Calculated properties

## thermal ALD of CoSi2 on Co/Si-terminated CoSi2(110) from Co(CO)3(NO), then SiH3CH3, doses: 10 Pa for 2 s then 100 Pa for 10 s, with 5 s purges
a mean-field microkinetic model on rev-vdW-DF2 (worse than guessing on published processes) results
remark: this model missed its lab check; the model has no sink for the precursor's carbon, so any that stays limits growth; saturation is unsure, as dense layers rebuild the surface; no growth of CoSi2, with solid Si3N4 favoured; that may be false, as this functional puts deposition too far uphill
net Co growth per cycle (100 °C): 0.00 atoms/nm²
net Si growth per cycle (100 °C): 0.00 atoms/nm²

## α-Al2O3 (R-3c), Bi on Al's site, charge +1, spin 1/2, about C3 symmetry, nucleus: Bi with 6 O at 2.08 to 2.22 Å, part of the defect and with the most spin
HSE06 results
net spin on the atom (in its Voronoi cell): 0.247 electrons
net s spin on the atom (in its PAW sphere): 0.262 electrons
net p spin on the atom (in its PAW sphere): -0.033 electrons

## amorphous In-Zn oxide (In:Zn = 5:1), In atom (bonded to 6 O at 2.16 to 2.32 Å), defect-free, quenched sample 7
LAK on r²SCAN geometries results
remark: such values missed their lab check, which had only other elements; a learned potential made the glass
quadrupole coupling C_Q of ¹¹⁵In: -131 MHz

## NbB<sub>2</sub> (niobium boride) (P6/mmm, #191), aluminum diffusing by the vacancy mechanism, occupying the Nb lattice site, associated with a missing Nb atom
r2SCAN results
remark: this method missed its lab check; the ideal crystal is unstable in this method
activation energy of diffusion at a fixed vacancy concentration: 5.08 eV

## interstitial O near SiO<sub>2</sub>-covered polar faces of GaN, in GaN, 0.1 Å from the Ga-face GaN(0001)/SiO<sub>2</sub> interface (no. 1), bonded to 2 Si for q = 0 and 2 Ga for q = -2
HSE06 results
remark: one site in one model; the defect moves or rebonds away from this site
net spin moment (charge state 0): 0.00 μB
length of the O atom's shortest bond, to Si (charge state 0): 1.626 Å
intrinsic atomic orbital (IAO) charge of the O atom (charge state 0): -0.93 e

## ZrB2 (P6/mmm), Ga migration by the interstitial mechanism
r2SCAN results
remark: not checked against measurements; may not be converged with the cell's size; a lower path may be missing
solution energy at the highest saddle (against bulk Ga): 12.58 eV

## amorphous Ga-Zn oxide (Ga:Zn = 5:1), O atom (neighbours Ga at 1.84 Å (which has 4 O), Ga at 2.01 Å (4 O), Zn at 2.05 Å (5 O), Ga at 2.23 Å (5 O); 2.58 Å from the defect) at an O vacancy (charge +2; the missing O was bonded to 3 Ga; nearest metals Ga at 2.1 Å, Ga at 2.6 Å, Ga at 2.7 Å, Ga at 2.9 Å and Ga at 3.8 Å)
r²SCAN ΔSCF results
remark: not checked against measurements; a learned potential made the glass; includes a lasting rearrangement of the glass; without the cell's charged background, about 0.2 eV higher per unit of positive charge
core-level O 1s binding-energy shift (relative to its element's mean in the defect-free film): 0.18 eV

## gaseous SiHF3, name: trifluorosilane
G0W0@ωB97X-D3(BJ)//ωB97X-D3(BJ) results
binding energy of occupied level 1 (counted from the highest, with levels of like energy grouped): 14.7 eV
binding energy of occupied level 2 (counted from the highest, with levels of like energy grouped): 16.0 eV
binding energy of occupied level 3 (counted from the highest, with levels of like energy grouped): 16.5 eV
binding energy of occupied level 4 (counted from the highest, with levels of like energy grouped): 17.2 eV
binding energy of occupied level 5 (counted from the highest, with levels of like energy grouped): 18.2 eV
binding energy of occupied level 6 (counted from the highest, with levels of like energy grouped): 18.6 eV

## isolated Ni adatom on Au(111)
transition-state theory on PBEsol with r²SCAN+rVV10's prefactor results
remark: the same calculation in r2SCAN+rVV10 missed its lab check on barriers; only a scale, as the barrier is under 3 kT
rate per path of hopping in the easiest direction (400 °C): 2.2e+11 s⁻¹

## protolytic elimination of H<sub>2</sub> from GeH<sub>4</sub> + CH<sub>3</sub>C(O)OH to form GeH<sub>3</sub>OC(CH<sub>3</sub>)(O) in the gas phase
ωB97X-D3(BJ) results
reaction entropy at 298 K and 1 bar: -25.5 J/(mol K)
zero-point contribution to the reaction enthalpy: -15.8 kJ/mol

## amorphous HfOF<sub>2</sub> (a-HfOF<sub>2</sub>), reaction Hf(HCOO)3* + F* → Hf vacancy + HfF(HCOO)3(g) at a top Hf atom (originally bonded to 6 F), 1.39 nm² surface cell
ωB97M-V//r²SCAN+rVV10 results
remark: not checked against measurements; one site of one small amorphous model
desorption energy of the etch product: 4.33 eV

## orthorhombic Hf0.5Zr0.5O2 between TiN(111) electrodes with 5.6 more O per nm², Zr atom (bonded to 8 O at 2.01 to 2.44 Å; bonded to the added O; 2.8 Å into the orthorhombic Hf0.5Zr0.5O2 from the electrode's outer plane that the polarization points away from) at interstitial O (1.5 Å into the orthorhombic Hf0.5Zr0.5O2 from the electrode's outer plane that the polarization points away from) in a stack
LAK ΔSCF on r²SCAN geometries results
remark: atoms' shifts narrowly missed their lab check; one small model of the interface; the oxide has a head-to-head domain wall; includes a wider rearrangement of the stack; atoms move off their sites; a final state screened by an electron from the metal, up to 1 eV under the poorly screened one; the oxide's binding energies are probably too high
difference of the Zr 3d binding energy from that of gaseous ZrF4 (the solid's counted from the Fermi level, and the gas's from the vacuum level): -9.20 eV

## uncoated AlN(10-10) substrate, ordered monolayer of the thiol C4H10S (R-SH → RS* + H*, R = butyl, H* on a surface anion), 2.59 molecules per square nanometre, with 2 in the computational cell
rev-vdW-DF2 results
remark: this kind of calculation missed its lab check; such tilts were far too large
mean tilt of the tails from the surface normal: 53 degrees

## a regular Si-Si bond with added 2 Cl near the interface of SiO2 on Si(001) (model 2), 1.9 Å into the Si from interface 1
TASK results
remark: one site in one model; one charge is only metastable; the defect moves or rebonds away from this site; its rebonding leaves an atom further out short of a bond; its depth differs with its charge; the same calculation in HSE06 missed its lab check
transition level above valence band of Si (+2/0): -0.56 eV
transition level above valence band of Si (+1/0): -0.54 eV

## clean W(110), C atom (bonded to 3 H and Pt; one of 2 alike) of intact adsorbed Pt(MeCp)Me3, 0.88 nm⁻² coverage
r²SCAN+rVV10 results
remark: partly dissociated, with a bond stretched by over 18%; at best metastable, as a reacted form is lower
bond length C-H: 1.09 Å
bond length C-Pt: 2.13 Å
height above the adsorbate-free surface's top heavy atom: 3.8 Å

## outward diffusion of O at the Ru(10-11) surface, the most weakly bound atom of an adsorbed layer of 15.1 O atoms/nm² (10 per cell), with the others left on the surface, from its most stable site up to 2.15 Å deep to that on the surface
RPBE on rescaled rev-vdW-DF2 geometries results
remark: not checked against measurements; a lower route may have been missed; the highest saddle may be that of a move along the surface
overall barrier (without zero-point energy): 1.22 eV

## TaC (tantalum carbide) (Fm-3m, #225), chromium at the tantalum position (Cr<sub>Ta</sub>)
optB86b-vdW on r²SCAN geometries results
remark: not checked against measurements
solution energy (against bulk Cr and bulk Ta): 1.76 eV

## unpassivated (110) face of rutile-structured GeO<sub>2</sub>, ordered monolayer of C6H6O (R-OH → RO* + H*, R = phenyl, H* on a surface anion), 4.2 molecules per square nanometre, with 3 in the computational cell
optB88-vdW on rev-vdW-DF2 geometries results
remark: not checked against measurements; sensitive to the slab's thickness; protons moved, so the layer isn't quite the equation's product
reaction energy per molecule (from the uncoated surface and the gas, negative if favourable): -1.64 eV

## β-Si<sub>3</sub>N<sub>4</sub>(0001) passivated by 6.0 NH<sub>2</sub> and 6.0 NH per nm², etch step (*N)2(*NH)SiF + HF(g) → (*N)2SiF2···*NH2 (HF adding across the Si-N back bond (to *NH), with a neighbouring group of the surface as the proton's relay), 1.50 nm² surface cell
r²SCAN+rVV10 results
remark: not checked against measurements; other bonds change too
reaction energy (from the separated reactants to the product): 0.05 eV

## unpassivated germanium (100) in the p(2×2) tilted-dimer structure, surface Ge atom (bonded to 3 Ge, and to C of the adsorbate; 0.4 Å below the adsorbate-free surface's top heavy atom) beside the adsorbed product of the step AlMe2(OiPr) → AlMe(OiPr)* + Me*, 0.78 nm⁻² coverage
PBEsol ΔSCF on r²SCAN+rVV10 geometries results
remark: its lab check passed, but had no case like this; a 3p hole stands in for the 3d one; the product may have lower forms
core-level Ge 3d5/2 binding energy (from the vacuum level of the adsorbate-free surface, calibrated to one measured line): 33.83 eV
core-level Ge 3d5/2 binding-energy shift (relative to the substrate's own line): 0.01 eV

## amorphous In-Zn-O with In:Zn = 1:1, O atom (bonded to 3 In and 1 Zn at 1.99 to 2.28 Å), melt-quench model no. 5, without defects
r²SCAN with semicore states results
remark: such values missed their lab check; a learned potential made the glass
quadrupole coupling C_Q of ¹⁷O: -1.92 MHz

## solid Lu(C9H15O2)3(phen) (C9H15O2 has SMILES CC(C)C(=O)C=C([O-])C(C)C), molecular solid, space group: P21/c, formula units per primitive cell: 4, packing: hypothetical, from the Dy analog
r²SCAN-D4//rev-vdW-DF2 results
remark: the same calculation in rev-vdW-DF2 missed its lab check on differences between like compounds
static sublimation energy (no vibrations): 176.4 kJ/mol
sublimation enthalpy at 298 K (estimated as the static energy minus 2RT): 171.4 kJ/mol
D4 dispersion part of the static sublimation energy: 130.0 kJ/mol

## As vacancy in the interfacial region of pseudomorphic In<sub>0.5</sub>Al<sub>0.5</sub>As on In<sub>0.5</sub>Ga<sub>0.5</sub>As(001), z = 6.6 Å into In<sub>0.5</sub>Ga<sub>0.5</sub>As, with z = 0 at interface 1, site surrounded by 2 Ga and 2 In nearest neighbours
TASK results
remark: one site in one model; the same calculation in HSE06 missed its lab check
effective correlation energy U (charge +2): -0.51 eV
effective correlation energy U (charge +1): 1.47 eV

## regular O atom (as a self-trapping site) near the interface of amorphous HfO2 on amorphous SiO2, 0.6 Å from interface 2 in a-HfO<sub>2</sub>, coordinated by 1 Hf and 1 Si
HISS results
remark: one site in one model; the glass itself may hold the carrier; the same calculation in HSE06 missed its lab check
transition level above valence band of amorphous HfO2 (+1/0): 0.66 eV

## gaseous Zr(vinyl)(NMe2)3, name: tris(dimethylamido)(vinyl)zirconium
G0W0@ωB97X-D3(BJ)//ωB97X-D3(BJ) results
remark: not checked against measurements
binding energy of occupied level 1 (counted from the highest, with levels of like energy grouped): 8.1 eV
binding energy of occupied level 2 (counted from the highest, with levels of like energy grouped): 8.3 eV
binding energy of occupied level 3 (counted from the highest, with levels of like energy grouped): 9.1 eV
binding energy of occupied level 4 (counted from the highest, with levels of like energy grouped): 9.4 eV
binding energy of occupied level 5 (counted from the highest, with levels of like energy grouped): 10.9 eV
binding energy of occupied level 6 (counted from the highest, with levels of like energy grouped): 11.1 eV

## GaP(110), otherwise clean, reaction H* + H* → H2(g) (recombinative desorption) at two top atoms that face each other across a trough (Ga-H and P-H), 1.25 nm² supercell
rev-vdW-DF2//r²SCAN+rVV10 results
remark: r2SCAN+rVV10 missed its lab check on barriers
activation barrier: 0.68 eV

## bare monoclinic HfO2(-111), O atom (in C3H5O2; bonded to C, and to Hf of the surface; one of 2 alike) of reacted EtCOOH (split into C3H5O2 (on Hf) and H (on O)), coverage 0.76 per nm²
PBEsol ΔSCF on r²SCAN+rVV10 geometries results
remark: its lab check passed, but had no case like this; other products may be lower
core-level O 1s binding energy (from the vacuum level of the adsorbate-free surface, calibrated to one measured line): 537.22 eV
core-level O 1s binding-energy shift (relative to the substrate's own line): 1.56 eV

## N vacancy in the interfacial region of pseudomorphic Al<sub>0.25</sub>Ga<sub>0.75</sub>N on GaN(0001), 1.6 Å into the GaN from interface 1, the Ga face, (0001), of GaN against Al0.25Ga0.75N, total charge +2, reaction: H in the N vacancy → the vacancy + H on a nearby anion
HSE06 results
remark: one path at one site in one model; an end point may not be fully relaxed; not checked against measurements
forward barrier: 2.34 eV
reverse barrier: 0.99 eV
reaction energy (final less initial state): 1.35 eV

## rutile TiO<sub>2</sub>, tantalum at the titanium position (Ta<sub>Ti</sub>), charge 0, spin 1/2, about C2v symmetry, nucleus: Ti with 6 O at 1.92 to 2.00 Å, 3.56 Å from the atom with the most spin, mean of 2 alike
DD-PBE0 on HSE06 geometries results
remark: not checked against measurements; the defect's images may have set the spin's place
quadrupole coupling eQVzz/h of ⁴⁷Ti: -13.7 MHz

## Al<sub>2</sub>SiO<sub>5</sub> in non-crystalline form, reaction Al-O + HCl → Al-Cl + H-O of one molecule with one Al-O bond, one representative 1.75 Å bond, the attacked aluminum having 4 O neighbours and the leaving O having 1 Si and 2 Al neighbours at 116° and 150° from the bond, in the reacted configuration
r²SCAN+rVV10 results
remark: a learned potential made the glass; other bonds change too; the attacked bond doesn't fully break
distance from the attacked Al to the leaving O: 1.91 Å
distance from the attacked Al to the molecule's Cl: 2.29 Å
distance from the molecule's Cl to the transferred H: 2.07 Å
distance from the leaving O to the transferred H: 0.99 Å

## parallel bilayer of GaSe-type InTe in AbbA AbbA stacking, stacking sequence read from the bottom up, capital letters denote anions
LDA results
remark: not checked against measurements
energy relative to AbbA BccB stacking: 103.53 meV per unit cell
interlayer spacing between the facing atomic planes: 4.061 Å

## H-Si(111) surface with each top Si atom singly terminated, etch step H2O2(g) → H2O (near the surface, with no covalent bond to it) + O (on a further Si), with the surface's Si-Si parted, and Si-H formed (the first reaction of H2O2 near the Si-Si back bond of (*Si)3Si(OH)), 1.15 nm² surface cell
RPBE//r²SCAN+rVV10 results
remark: r2SCAN+rVV10 missed its lab check on barriers; another bond may react more easily
activation barrier (from the adsorbed state): 0.76 eV
transition-state energy (relative to the separated reactants): 0.71 eV
reverse barrier: 3.37 eV